r2SCAN gives GdFeGe2 in Cmcm (remark: doubtful: it relaxed to a cell whose proportions differ from the given one's by over 8%) a cell volume per atom of 18.7 Å³/atom.

PBEsol gives MnPdNiGa in I-4m2 (under biaxial strain of +2% in the (001) plane) an orbital contribution to the magnetic moment of the most magnetic element of 0.025 Bohr magnetons, an E(ε) − E(0) of 5.132 meV/atom and an average in-plane stress (tensile positive) of 2.669 GPa.

r²SCAN+D3(BJ) predicts that PbZn5S6 in P3m1 (remark: doubtful: it includes the strain energy of another functional's geometry) has an E_f of -0.89 eV/atom.

HSE06 gives HfZnPd6 in P4/mmm (remark: doubtful: the average over energy may be far from the value at the Fermi level itself, and can even change the other way) a density of electronic states g(E) within roughly 0.4 eV on either side of the Fermi level of 0.444 states/eV per atom.

SevenNet-0 (machine-learned potential) predicts that YGaCO in R-3m has an elastic constant C44 of 65.32 GPa, a VRH Poisson's ratio of 0.303, a longitudinal acoustic velocity (polycrystalline average) of 6.664 km/s, a transverse sound velocity v_t of the polycrystalline aggregate of 3.540 km/s and a Debye temperature derived from elastic moduli of 489.9 K.

BEEF-vdW gives LuVPO in Pmma (remark: doubtful: it includes the strain energy of another functional's geometry) an E_f of -1.62 eV/atom.

PBEsol gives Fe5Ni6Al in Immm ([001] axis strained uniaxially by +1.5%) a magnetic moment per atom of 1.30 μB/atom.

PET-OMat-S (machine-learned potential) predicts that FeNi2Te4 in C2/m (+1% biaxial strain in the (100) plane) has an E(ε) − E(0) of 1.700 meV/atom and an average in-plane stress (tensile positive) of 1.292 GPa.

BLYP+D3 gives K3Rb3H4Cl2 in C2 a cell volume per atom of 30.4 Å³/atom.

HSE06 predicts that NbSTe in F-43m has a cell volume per atom of 24.6 Å³/atom.

MACE-MPA-0 (machine-learned potential) predicts that Pd5NiGe4 in Pm ([100] axis strained uniaxially by -0.75%) has a cell volume per atom of 15.9 Å³/atom.

MACE-MPA-0 (machine-learned potential) gives Hg2ZnTe3 in I4/mmm an E_f of -0.08 eV/atom.

HSE06 gives AgGe2Te3 in C2/m (Immm-ordered) a calculated bandgap energy of 0.00 eV.

r2SCAN predicts that Sr2CaGa2P4 in P1 ([100] axis strained uniaxially by +0.5%) has a longest Ga bond length in the first coordination shell of 2.457 Å.

PBEsol predicts that TiFe2Al in P4/mmm has a wavenumber of the lowest-lying optical phonon at the Brillouin zone centre (negative if imaginary) of 199.4 cm-1.

PBEsol gives Li6Cu2In in Immm a density of electronic states g(E) within roughly 0.2 eV on either side of the Fermi level of 0.359 states/eV per atom.

PET-MAD-S 1.6 (machine-learned potential) predicts that Ba2Au6In in Fm-3m (remark: without LO-TO splitting) has an ω_max(Γ) of 146 cm-1.

TM predicts that cubic BaZrO3 has an electron effective mass of 0.51 m_e.

LDA predicts that YZr2Co3 in P4/mmm (remark: doubtful) has a magnetic moment per atom of 0.00 μB/atom.

PBE+U predicts that CaFe3O4 in R-3c has a cell volume per atom of 12.2 Å³/atom.

PET-OMat-S (machine-learned potential) predicts that SiGe2P4 in P21/m has a wavenumber of the lowest-lying optical phonon at the Brillouin zone centre (negative if imaginary) of -119.3 cm-1.

PBEsol gives SrAuBi in P-6m2 a bulk modulus K of 47 GPa.

GLLB-SC predicts that Mg2CdZnS4 in Cm (P = 6 GPa) has a calculated lowest direct band-gap energy E_dir of 4.080 eV.

PBEsol+DMFT gives Co2ZrSi2 in I4/mmm a maximum PM-phase persistent d-shell moment of 0.133 Bohr magnetons, a largest instantaneous d-shell magnetic moment of 1.354 Bohr magnetons and a quasiparticle mass enhancement factor m*/m_b of 1.230.